DFT results

r2SCAN predicts that the (10-10) surface of In2Au2Sn [P-3m1] (11.9 Å film) has an average nearest-neighbour interatomic distance of 2.770 Å, a slab thickness between the outermost nuclei of 10.74 Å and a shortest interatomic distance of 2.696 Å.

r2SCAN predicts that the cubic InPdPtY(110) surface [F-43m] (d_slab = 4.7 Å) has an average nearest-neighbour interatomic distance of 2.749 Å, a slab thickness between the outermost nuclei of 2.594 Å and a shortest interatomic distance of 2.732 Å.

r2SCAN predicts that the tetragonal Nb4RuV(101) surface [P4/mmm] (d_slab = 9.0 Å) has an average nearest-neighbour interatomic distance of 2.636 Å, a slab thickness between the outermost nuclei of 7.834 Å and a shortest interatomic distance of 2.526 Å.

r2SCAN gives the (11-20) surface of VPd2Au [R3m] (4.1 Å film) an average nearest-neighbour interatomic distance of 2.541 Å, a slab thickness between the outermost nuclei of 2.828 Å and a shortest interatomic distance of 2.171 Å.

r2SCAN predicts that the tetragonal Hf2Ir3Mg(110) surface [P4/mmm] (d_slab = 6.7 Å) has an average nearest-neighbour interatomic distance of 2.703 Å, a slab thickness between the outermost nuclei of 4.680 Å and a shortest interatomic distance of 2.616 Å.

r2SCAN predicts that the monoclinic Ba5Bi5Ga2(110) surface [C2/m] (d_slab = 9.0 Å) has an average nearest-neighbour interatomic distance of 3.072 Å, a slab thickness between the outermost nuclei of 8.196 Å and a shortest interatomic distance of 2.667 Å.

r2SCAN gives the tetragonal CaCd2Cu9(100) surface [P4/mbm] (d_slab = 12.4 Å) an average nearest-neighbour interatomic distance of 2.534 Å, a slab thickness between the outermost nuclei of 11.10 Å and a shortest interatomic distance of 2.391 Å.

r2SCAN predicts that the orthorhombic Pd5Rh(010) surface [Cmmm] (d_slab = 5.8 Å) has an average nearest-neighbour interatomic distance of 2.713 Å, a slab thickness between the outermost nuclei of 3.793 Å and a shortest interatomic distance of 2.713 Å.

r2SCAN predicts that the cubic AuZn(001) surface [P2_13] (d_slab = 7.5 Å) has an average nearest-neighbour interatomic distance of 2.565 Å, a slab thickness between the outermost nuclei of 5.684 Å and a shortest interatomic distance of 2.539 Å.

PBEsol predicts that a (110) thin film of AuBa2P (around 8 Å in thickness, indices relative to the ordered structure's axes, outermost P exchanged for Sb) (remark: doubtful) has an average nearest-neighbour interatomic distance of 3.330 Å.

r2SCAN predicts that the tetragonal K2Se4TlV(001) surface [I-42m] (d_slab = 19.1 Å) has an average nearest-neighbour interatomic distance of 2.612 Å, a slab thickness between the outermost nuclei of 18.20 Å and a shortest interatomic distance of 2.243 Å.

rVV10 gives a freestanding sheet of rhombohedral MnS2 [R-3m] (4 layers thick) an average nearest-neighbour interatomic distance of 2.352 Å, a height difference Δz between the highest and lowest atoms of 20.98 Å and an average spacing between adjacent layers of 6.104 Å.

r2SCAN gives the orthorhombic HfIn6Zr5(001) surface [Immm] (d_slab = 6.6 Å) an average nearest-neighbour interatomic distance of 3.104 Å, a slab thickness between the outermost nuclei of 4.605 Å and a shortest interatomic distance of 3.088 Å.

r2SCAN predicts that the tetragonal Ga2IrTi5(100) surface [I4/mmm] (d_slab = 9.0 Å) has an average nearest-neighbour interatomic distance of 2.634 Å, a slab thickness between the outermost nuclei of 7.534 Å and a shortest interatomic distance of 2.475 Å.

HSE06 gives the orthorhombic Ca2CdSb2(001) surface [Pnma] (d_slab = 8.7 Å) an average nearest-neighbour interatomic distance of 2.965 Å, a slab thickness between the outermost nuclei of 6.462 Å and a shortest interatomic distance of 2.806 Å.

r2SCAN predicts that the cubic Se(111) surface [Pm-3m] (d_slab = 16.1 Å) has an average nearest-neighbour interatomic distance of 2.730 Å, a slab thickness between the outermost nuclei of 14.00 Å and a shortest interatomic distance of 2.675 Å.

r2SCAN gives the hexagonal AsNiPZr2(11-20) surface [P6_3/mmc] (d_slab = 3.8 Å) an average nearest-neighbour interatomic distance of 2.474 Å, a slab thickness between the outermost nuclei of 2.348 Å and a shortest interatomic distance of 2.323 Å.

PBEsol gives a (010) thin film of AlCa2Si (around 11 Å in thickness, indices relative to the ordered structure's axes, outermost Ca exchanged for Li) an average nearest-neighbour interatomic distance of 2.732 Å, a height difference Δz between the highest and lowest atoms of 8.816 Å and a substituent–host NN distance in the slab of 2.730 Å.

r2SCAN predicts that the cubic F6MoNa(001) surface [Fm-3m] (d_slab = 4.2 Å) has an average nearest-neighbour interatomic distance of 1.925 Å, a slab thickness between the outermost nuclei of 3.663 Å and a shortest interatomic distance of 1.832 Å.

HSE06 predicts that the hexagonal NiO3Sr(10-10) surface [P6_3mc] (d_slab = 13.9 Å) has an average nearest-neighbour interatomic distance of 1.989 Å, a slab thickness between the outermost nuclei of 12.22 Å and a shortest interatomic distance of 1.839 Å.

PBEsol gives a (001) thin film of Ag2AlCu3 (around 13 Å in thickness, indices relative to the ordered structure's axes, outermost Ag exchanged for Pt) an average nearest-neighbour interatomic distance of 2.526 Å, a height difference Δz between the highest and lowest atoms of 10.74 Å and a substituent–host NN distance in the slab of 2.425 Å.

r2SCAN gives the tetragonal Au4CrPd4(110) surface [I4/mmm] (d_slab = 11.9 Å) (remark: not the ground state) an average nearest-neighbour interatomic distance of 2.762 Å, a slab thickness between the outermost nuclei of 9.979 Å and a shortest interatomic distance of 2.711 Å.

r2SCAN gives the hexagonal Ga3Ge2NiSc3(10-10) surface [P-62m] (d_slab = 11.4 Å) an average nearest-neighbour interatomic distance of 2.574 Å, a slab thickness between the outermost nuclei of 10.06 Å and a shortest interatomic distance of 2.438 Å.

r2SCAN predicts that the (100) surface of Sc2ZrGa2 [P4/mbm] (11.4 Å film) has an average nearest-neighbour interatomic distance of 2.787 Å, a slab thickness between the outermost nuclei of 10.27 Å and a shortest interatomic distance of 2.644 Å.

r2SCAN gives the monoclinic C4HfMoNb2(010) surface [C2/m] (d_slab = 4.7 Å) an average nearest-neighbour interatomic distance of 2.127 Å, a slab thickness between the outermost nuclei of 3.214 Å and a shortest interatomic distance of 2.081 Å.

r2SCAN predicts that the rhombohedral Cu2RuY4Zn(11-20) surface [R-3m] (d_slab = 7.3 Å) has an average nearest-neighbour interatomic distance of 2.841 Å, a slab thickness between the outermost nuclei of 5.055 Å and a shortest interatomic distance of 2.739 Å.

r2SCAN gives the tetragonal CrRu4Ti3(110) surface [P4/mmm] (d_slab = 10.7 Å) an average nearest-neighbour interatomic distance of 2.574 Å, a slab thickness between the outermost nuclei of 8.750 Å and a shortest interatomic distance of 2.468 Å.

r2SCAN gives the Cu3Au-type Ir3Ti(311) surface (d_slab = 6.9 Å) an average nearest-neighbour interatomic distance of 2.601 Å, a slab thickness between the outermost nuclei of 5.579 Å and a shortest interatomic distance of 2.548 Å.

PBEsol predicts that the CuAl2-type BFe2(101) surface (d_slab = 6.4 Å) has an average nearest-neighbour interatomic distance of 2.056 Å, a slab thickness between the outermost nuclei of 5.246 Å and a shortest interatomic distance of 1.968 Å.

r2SCAN gives the orthorhombic AgAu8In2(001) surface [Immm] (d_slab = 11.8 Å) an average nearest-neighbour interatomic distance of 2.809 Å, a slab thickness between the outermost nuclei of 9.904 Å and a shortest interatomic distance of 2.781 Å.

HSE06 gives the cubic AtTl(001) surface [Fm-3m] (d_slab = 7.0 Å) an average nearest-neighbour interatomic distance of 3.381 Å, a slab thickness between the outermost nuclei of 3.399 Å and a shortest interatomic distance of 3.381 Å.

PBEsol predicts that a (0001) film of MnPt2Ni9 (about 12 Å thick ({111} on the underlying cubic axes), with Co for the outermost Ni) has an average nearest-neighbour interatomic distance of 2.483 Å, a height difference Δz between the highest and lowest atoms of 10.34 Å and a substituent–host NN distance in the slab of 2.461 Å.